First-principles data

Compound, Space group, Functional, Result
Ti₂Co₄GaAl, P4/mmm, DFT (r2SCAN), average volume per atom 12.3 Å³ per atom
TaPd5Cu2, I4/mmm, DFT (r2SCAN), volume-normalised absorption cross-section of a small spherical particle in water over 400–700 nm 10 μm²/μm³; volume-normalised absorption cross-section of a small spherical particle in water over 700–1350 nm 2.8 μm²/μm³
K₅CoPoO₂, P4/mmm, r2SCAN+rVV10, n(O 2p) per atom summed over filled states 5.2; VBM-referenced center of mass of the occupied O 2p partial DOS -3.49 eV
SrRh₄In₂Ge₄, I-42m, DFT (r2SCAN), "solar absorptance of an opaque sample 50 %; daylight transmission at 10 nm thickness 17 %; spectral extent of optical hyperbolicity 0.00 eV; mean ε2 over 800–2500 nm (interband only, no Drude term) 14"